Simulation summary

Mn at the Σ3 (112)[1-10] symmetric tilt grain boundary in fcc Ir, substituting for Ir, 2.76 solute atoms per nm²
functional: r2SCAN
shortest Mn-Ir distance: 2.67 Å
Bader charge of the Mn solute: 1.02 e
expansion normal to the boundary, relative to the clean one: -0.02 Å
magnetic moment of the Mn solute: 3.47 μB